Simulation summary

perovskite CaTiO3 with 1 In for Ti and 1 Ta for Ti in 8 formula units, lowest arrangement found, stress-free, space group P1 / DD-PBE0 on r²SCAN+rVV10 geometries (remark: not checked against measurements) / calculated band gap: 3.86 eV
layered hexagonal (held flat) GaN with Lu on 33.3% of the cation sites, clamped to the wurtzite phase's (0001) plane at -3% biaxial strain, one quasi-random Ga32Lu16N48 cell / r2SCAN (remark: the same calculation in HSE06 missed its lab check) / calculated band gap (counting any defect levels): 1.53 eV
layered hexagonal phase of Al0.75Sc0.25N containing calcium at 8.33% and zirconium at 8.33% of the cation sites, constrained to stay flat, fully relaxed, single Al28Sc12Zr4Ca4N48 SQS / HSE06 on r²SCAN+rVV10 geometries (remark: this method missed its lab check) / calculated band gap (counting any defect levels): 2.40 eV
polar orthorhombic (Pca21) ZrO2 with Sc on 3.12% of the cation sites and H on 1.56% of the anion sites, fully relaxed, single Zr31ScO63H SQS / HSE06 (remark: not checked against measurements) / calculated band gap (counting any defect levels): 5.49 eV
magnesium- and tin-codoped wurtzite AlN, with 16.7% and 16.7% of cation sites occupied, respectively, fully relaxed, single Al32Mg8Sn8N48 SQS / HSE06 on r²SCAN+rVV10 geometries (remark: this method missed its lab check) / calculated band gap (counting any defect levels): 2.72 eV
monoclinic (P21/c) ZrO2 with S on 1.56% of the anion sites, stress-free, Zr32O63S cell / HSE06 (remark: not checked against measurements) / calculated band gap (counting any defect levels): 4.32 eV
Ce-alloyed polar Pca2₁ HfO2 with Ce on 12.5% of cation sites, εxx = εyy = 0% referred to the polar phase's (001) plane, this phase's own lowest-energy orientation, one SQS realization, Hf28Ce4O64 / HSE06 on r²SCAN+rVV10 geometries (remark: not checked against measurements) / calculated band gap (counting any defect levels): 3.89 eV
Ti-alloyed polar Pca2₁ HfO2 with Ti on 6.25% of cation sites, (001)-oriented film at 0% biaxial strain, single Hf30Ti2O64 special quasirandom structure / HSE06 on r²SCAN+rVV10 geometries (remark: not checked against measurements) / calculated band gap (counting any defect levels): 4.67 eV
perovskite BaTiO3 with 2 Nd for Ba and 1 Ba vacancy in 8 formula units, lowest arrangement found, stress-free, space group P4mm / DD-PBE0 on r²SCAN+rVV10 geometries (remark: not checked against measurements; 4f levels left out) / calculated band gap: 3.42 eV
polar orthorhombic (Pca21) HfO2 with Sr on 3.12% of the cation sites and W on 3.12% of the cation sites, zero stress, single Hf30SrWO64 SQS, homogeneous polarization switching via Pbcm, O ions crossing the cation planes / HSE06 on r²SCAN+rVV10 geometries / calculated band gap (at the transition state): 3.79 eV
wurtzite AlN with Li on 8.33% of the cation sites and Si on 16.7% of the cation sites, stress-free, one quasi-random Al36Si8Li4N48 cell, lowest unconstrained path found for polarization reversal in 48 formula units / HSE06 on r²SCAN+rVV10 geometries / calculated band gap (at the transition state): 3.67 eV
non-polar orthorhombic (Pbcn) HfO2 with Ba on 6.25% of the cation sites and Mo on 6.25% of the cation sites, stress-free, one quasi-random Hf28Ba2Mo2O64 cell / HSE06 on r²SCAN+rVV10 geometries (remark: not checked against measurements) / calculated band gap (counting any defect levels): 3.43 eV
layered hexagonal (held flat) ZnO with Li on 16.7% of the cation sites and Y on 16.7% of the cation sites, stress-free, one quasi-random Zn32Li8Y8O48 cell / PBEsol (remark: the same calculation in HSE06 missed its lab check) / calculated band gap (counting any defect levels): 1.28 eV
bilayer of GaSe-type GaInSe2 (Se-Ga-In-Se from the bottom) in AbbA CaaC stacking, stacking listed bottom to top, anions in uppercase / rev-vdW-DF2 with spin-orbit coupling (remark: not checked against measurements) / calculated band gap: 0.90 eV
antiparallel bilayer of GaSe-type AlSe on GaSe in AbbA CbbC stacking, stacking listed bottom to top, anions in uppercase, layers strained to a common in-plane lattice constant / rev-vdW-DF2 with spin-orbit coupling (remark: not checked against measurements) / calculated band gap: 1.53 eV
ZrO2 in the tetragonal P42/nmc structure with Sr replacing 6.25% of the cations, charge-balanced by vacancies on 3.12% of the O sites, εxx = εyy = -2% referred to the polar phase's (001) plane, this phase's own lowest-energy orientation, one SQS realization, Zr30Sr2O62 / HSE06 on r²SCAN+rVV10 geometries (remark: not checked against measurements) / calculated band gap (counting any defect levels): 5.65 eV